[DFT (r2SCAN)] trigonal CsTi6O6N3 (space group P-31m, #162): magnetic moment = 0.00 μB per atom
[hybrid DFT (HSE06)] RbCu9MgMnSb4S13 (space group C2) (remark: the magnetic order is undecided): magnetic moment = 0.17 μB per atom
[r²SCAN+U] monoclinic Ni3V2O8 (space group P21/c, #14): magnetic moment = 0.00 μB per atom
[DFT (r2SCAN)] LiBaLaWO6 (space group R3): magnetic moment = 0.00 μB per atom
[DFT (r2SCAN)] trigonal CsCe12O24 (space group P-3m1, #164) (remark: the magnetic order is undecided): magnetic moment = 0.03 μB per atom
[r²SCAN+U+rVV10] tetragonal TiNbV2O9F (space group P4/n, #85): magnetic moment = 0.00 μB per atom
[hybrid DFT (HSE06)] monoclinic SrLaPrCo2ThO8 (space group Cm, #8) (remark: 4f moments left out): magnetic moment = 0.00 μB per atom
[r²SCAN+rVV10] monoclinic CsRbCu2TiSnO6 (space group P21/m, #11): magnetic moment = 0.00 μB per atom
[DFT (r2SCAN)] orthorhombic AsP2 (space group Cmc21, #36): magnetic moment = 0.00 μB per atom
[r²SCAN+U] orthorhombic CuMn2AlO6 (space group Ibca, #73): magnetic moment = 0.60 μB per atom
[r²SCAN+U+rVV10] CuNbO3 (space group C2/m): magnetic moment = 0.00 μB per atom
[r²SCAN+rVV10] monoclinic Na3SbO (space group Cm, #8): magnetic moment = 0.00 μB per atom